Formula; Symmetry; Theory; Result
Ti-Pd-Zn compound TiPdZn; P-3m1; r2SCAN; "ε′(633 nm) -3.2; ε2 at 633 nm 20"
PMCA Cu2S4SnZn; -; r2SCAN; "elastic stiffness C11 103 GPa; elastic stiffness C12 66.3 GPa; elastic stiffness C13 64.2 GPa; elastic stiffness C33 104 GPa; elastic stiffness C44 43.9 GPa; elastic stiffness C66 46.6 GPa"
CuFeO8P2; R3; r2SCAN+U; "minimum phosphorus–oxygen bond distance d_min 1.51 Å; minimum iron–oxygen bond distance d_min 1.90 Å; minimum copper–oxygen bond distance d_min 1.92 Å"
C14H14Au2Cl2FeO2; P-1; r2SCAN+rVV10; heat of formation -0.10 eV per atom
vanadium platinum arsenide V6PtAs; Pm-3; r2SCAN; heat of formation -0.46 eV per atom
Tb-Fe-Al compound TbFe2Al10; Cmcm; r2SCAN; "elastic stiffness C44 79.7 GPa; elastic stiffness C55 77.7 GPa; elastic stiffness C66 59.8 GPa"
C22H26Br2N2O2; P-1; r2SCAN+rVV10; "minimum hydrogen–oxygen bond distance d_min 1.02 Å; minimum carbon–hydrogen bond distance d_min 1.08 Å; minimum carbon–nitrogen bond distance d_min 1.28 Å; minimum carbon–oxygen bond distance d_min 1.34 Å; distance between nearest carbon atoms 1.38 Å; minimum carbon–bromine bond distance d_min 1.91 Å"
hexagonal BaCoO3; -; r2SCAN+U; "onset of opposite-spin states below the top of the valence band 0.29 eV; CBM offset between the two spin channels 0.27 eV"